Relaxed structures from a DFT study of the aqueous equilibrium [Fe(NH3)3(H2O)3]³⁺ + NH3 ⇌ [Fe(NH3)4(H2O)2]³⁺ + H2O

They can include metastable forms and fragments. Learned potentials proposed many of the starting structures.

A dissolved species with 12 outer waters (1 Fe, 40 H, 4 N and 14 O atoms, charge +3, doublet), relaxed in B3LYP-D4 in a continuum of water:
59
pbc="F F F"
Fe -0.169 0.228 0.172
N -1.083 1.984 0.304
H -1.607 2.191 -0.55
H -0.423 2.757 0.44
H -1.748 2.005 1.092
N -1.983 -0.622 0.1
H -1.879 -1.637 0.033
H -2.499 -0.313 -0.733
H -2.578 -0.432 0.912
N 1.662 1.025 0.173
H 1.641 2.052 0.1
H 2.184 0.678 -0.636
H 2.216 0.795 1.009
N -0.163 0.122 2.148
H 0.657 0.563 2.571
H -0.164 -0.859 2.468
H -0.994 0.577 2.551
O 0.648 -1.56 0.022
O -0.163 0.395 -1.812
H 1.396 -1.778 0.656
H 0.366 -0.32 -2.259
H 0.962 -1.76 -0.896
H -1.082 0.397 -2.215
O 0.196 -3.632 -4.131
H -0.539 -3.322 -4.684
H -0.181 -4.358 -3.608
O 1.204 3.981 -0.175
H 0.997 3.799 -1.12
H 1.978 4.564 -0.18
O -2.673 0.62 -2.566
H -2.697 1.608 -2.661
H -2.985 0.26 -3.41
O 3.289 0.363 2.646
H 4.238 0.565 2.638
H 2.989 0.603 3.537
O 2.456 -2.123 1.83
H 3.203 -2.743 1.646
H 2.849 -1.282 2.161
O -4.651 -0.304 2.273
H -5.026 -0.308 1.379
H -4.385 -1.224 2.431
O -2.689 1.576 2.733
H -3.43 0.937 2.615
H -2.959 2.169 3.45
O -2.418 3.312 -2.766
H -1.433 3.34 -2.721
H -2.725 3.836 -2.011
O 0.34 3.048 -2.616
H 0.325 2.086 -2.417
H 0.839 3.142 -3.442
O 1.283 -1.694 -2.591
H 0.887 -2.402 -3.165
H 2.201 -1.582 -2.879
O 0.128 -2.693 3.202
H -0.36 -3.345 2.677
H 1.006 -2.624 2.762
O 4.526 -3.855 1.325
H 4.59 -4.107 0.39
H 4.431 -4.698 1.797
